Computed values

[PBEsol] trigonal GaZn₂Ca₃ (P3̄m1, No. 164), (112̄0) face, 7.7-Å-thick slab: work function = 3.31 eV
[PBEsol] Au5Ga2Ge2 (C2/m), (110) surface, 10.5 Å film: work function = 4.59 eV
[HSE06] hexagonal Hf₄GeC₂P (P6̄m2, No. 187), (112̄0) face, 5.0-Å-thick slab: work function = 3.52 eV
[rMS-RPBEl] LaAlGe2, (001) film, about 7 Å thick (on the ordered crystal's own axes), with Sn for the outermost Al: work function = 3.86 eV
[EV93] PtRh₈, (110) slab, ≈11-Å-thick layer, film plane {100} in the underlying cubic frame, outermost Rh exchanged for Au: work function = 4.54 eV
[r²SCAN+rVV10] tetragonal AlFe₅V₄ (P4/mmm, No. 123), (110) face, 4.0-Å-thick slab (remark: doubtful): work function = 4.45 eV
[PBEsol] SmTlTe2 (R-3m), (11-20) surface, 4.5 Å film: work function = 4.80 eV
[HSE06] rhombohedral CuRh₃ (R3̄m, No. 166), (112̄0) face, 4.0-Å-thick slab: work function = 4.02 eV
[PBEsol] RuRhAl2 (Fm-3m), (110) surface, 6.3 Å film: work function = 4.80 eV
[PBEsol] Mn3Rh, (111) film, about 8 Å thick, with Fe for the outermost Mn (remark: doubtful): work function = 5.07 eV
[PBEsol] monoclinic Co₂Zr₂Sc₃ (C2/m, No. 12), (001) face, 7.4-Å-thick slab: work function = 2.72 eV
[HISS] Zn₂LaMg₂, (100) slab, slab thickness of about 9 Å, surface indexed in the ordered cell: work function = 3.31 eV